Sc3AlSi (scandium aluminum silicide) (space group Pm-3m, cubic); DFT (LDA); cell volume per atom: 23.2 Å3/atom
Sn2HfZrO6 (tin hafnium zirconium oxide) (space group P4mm, tetragonal); rSCAN; calculated energy gap: 1.64 eV
AlB2N3 (space group Cm, monoclinic), (001)-plane biaxial strain: +2.4%; DFT (PBE); calculated energy gap: 2.95 eV
BiSbSe3 (space group P21/m, monoclinic); PBE+D3(BJ); calculated energy gap: 0.00 eV
cubic perovskite cadmium hafnate; DFT (PBEsol) (remark: doubtful); DOS within ~0.2 eV of E_F: 0.067 states/eV per atom
cubic STO (space group Pm-3m, cubic), under 4 GPa pressure; DFT (PBEsol) (remark: doubtful); directional harmonic mean hole mass ⟨1/m_h*⟩⁻¹: 1.097 m0
La-Pb compound La3Pb (space group Pm-3m, cubic); DFT (PBEsol) (remark: doubtful); average v_F: 3.133 10⁵ m/s
Sr2InTaO6 (space group C2/m); SCAN (remark: doubtful: it includes the strain energy of another functional's geometry); heat of formation: -3.00 eV atom⁻¹